Computed values

BaW4O12 (barium tungsten oxide) (No. 229), N_O defect, 1-in-24 replacement by hybrid DFT (HSE06) -> DOS within ~0.4 eV of EF 0.121 states/eV per atom
C2 In1 Sb1 V4 (No. 187), Zn_In defect, 1-in-4 replacement by hybrid DFT (HSE06) -> DOS within ~0.4 eV of EF 0.497 states/eV per atom
Z phase (NbCrN), B_i[0] defect, supercell of 24 atoms by rSCAN -> DOS within ~0.4 eV of EF 0.374 states/eV per atom
PdPtNi4B2 (Amm2) by DFT-PBEsol -> DOS within ~0.4 eV of EF 0.750 states/eV per atom, Voigt–Reuss–Hill shear modulus 52.78 GPa, Young's modulus E in the Hill approximation 147.6 GPa, ω_max(Γ) of the simulation cell 557.6 cm^-1, E_mix (ref. PtNi2B and PdNi2B, both Cmcm) -0.545 meV per atom, Poisson's ratio from the Hill-averaged bulk and shear moduli 0.399